First-principles data

| Compound | System | Method | Remark | Isotropic ¹¹⁵In hyperfine coupling [MHz] | Principal ¹¹⁵In hyperfine value (smallest in size) [MHz] | Principal ¹¹⁵In hyperfine value (middle in size) [MHz] | Principal ¹¹⁵In hyperfine value (largest in size) [MHz] |
|---|---|---|---|---|---|---|---|
| a-InGaZnO4 obtained at a quenching rate of 270 K ps⁻¹ | In atom (neighbours O at 2.02, 2.12, 2.12, 2.20 and 2.43 Å; nearest metal In at 3.02 Å; 5.57 Å from the defect) at an O vacancy holding one H (charge 0; as H on metal; the missing O was bonded to 1 In, 1 Ga and 1 Zn; nearest metals Zn at 1.4 Å, Ga at 2.0 Å, In at 3.0 Å, In at 3.2 Å and Ga at 3.3 Å) | LAK on r2SCAN geometries | not checked against measurements; a learned potential made the glass; it may ionize in a larger cell; the isotropic part lacks core polarization; this form is never the stable one in HSE06 | 55.7 | 54.7 | 54.8 | 57.6 |